Formula, Symmetry, Case, Functional, Remark, Result, experimental value
trigonal NaLi5Mg2V8B18F2, "P3m1, #156", -, r²SCAN, -, E_form -0.87 eV per atom, -
hexagonal Rb2Mo3Tc3Sb3Se3, "P-6, #174", -, r2SCAN+rVV10, -, volume 25.4 Å^3/atom, -
SrHfO3, Pnma, -, r²SCAN, -, magnetic moment 0.00 Bohr magnetons per atom, -
tetragonal RbNa2PO4, "I-42m, #121", -, r²SCAN, -, D_calc 3.23 g cm⁻³; E_hull (compound itself excluded from the hull) 2 meV per atom; cohesive energy (E_coh) 4.57 eV per atom, -
CsTi3Sb4Te, P6/mmm, -, r2SCAN+rVV10, -, volume 28.8 Å^3/atom, -
orthorhombic K2TaNbO4, "Pmma, #51", -, r2SCAN+rVV10, -, shear modulus 104 GPa; Young modulus 257 GPa, -
hexagonal Hf2TaMoC4, "P6_3/mmc, #194", -, r²SCAN, -, D_calc 12.34 g cm⁻³; E_hull (compound itself excluded from the hull) 14 meV per atom; cohesive energy (E_coh) 7.88 eV per atom; electronic DOS g(EF) 0.23 per eV per atom, -
hexagonal CsY6Ni3Si3Cl6, "P-62m, #189", -, r2SCAN+rVV10, the magnetic order is undecided, largest atom-resolved magnetic moment 0.09 μB; magnetization 0.03 T; modulus of the electron spin polarization P(EF) 22 %; ferromagnetic stabilization energy relative to the lowest competing magnetic order 0.0 meV per magnetic atom, -
chalcopyrite silver aluminum ditelluride, -, -, HSE, -, calculated energy band gap 2.07 eV, "band gap 2.27 eV (chalcopyrite, direct)"
monoclinic Ti2GeSi, "P2_1/m, #11", -, r²SCAN, -, magnetic moment 0.00 Bohr magnetons per atom, -
trigonal CsSn9Se18, "P-3m1, #164", -, r2SCAN+rVV10, -, bulk modulus B0 15 GPa, -
orthorhombic Pt5Ga3, "Pbam, #55", (010) slab, r²SCAN, -, surface energy 1.29 J/m^2, -
cubic Laves phase ZrFe2, -, -, r²SCAN, -, magnetic moment 1.19 Bohr magnetons per atom, "saturation moment per atom 1.04 μB (cubic Laves, polycrystal, 4.2 K, saturation magnetization)"
triclinic Zn2Be8Se7S3, "P1, #1", -, "r2SCAN+rVV10, without spin-orbit coupling, over all directions", -, me* 0.41 m_0, -
tetragonal CsNa2Th4Mg6P6N4F, "I4/mmm, #139", -, r²SCAN, -, area-weighted mean surface energy from the Wulff construction 0.38 J/m^2; dominant facet family's share of the equilibrium crystal shape (ECS) area 70 %; Wulff shape flatness 5.97; elongation of the Wulff shape 1; sphericity of the equilibrium crystal shape 0.57; formation energy of a 5-nanometer particle -1.313 eV per atom, -
tetragonal HfTe4, "P4/nbm, #125", -, r2SCAN+rVV10, -, shear modulus 18 GPa; Young modulus 47 GPa, -